Simulation summary

## Mg2CdN2 (I4/mmm), gap: HSE06, wavelength: 213, period: 100, width: 30, height: 150
Meep, on r2SCAN with the gap of HSE06 results
wire-grid extinction ratio at 213 nm: 39.9 dB
wire-grid transmittance at 213 nm: 34 %